| Crystal | Symmetry | Method | Result |
|---|---|---|---|
| Mo2VNb | No. 51 | r2SCAN meta-GGA | (ρλ)_max (worst transport axis) 10.3 ×10⁻¹⁶ Ω m² |
| TiTeSe | P3m1 | r2SCAN+rVV10 | real part of the relative permittivity at 633 nm 3.9; Im(ε) at 633 nm 8.0 |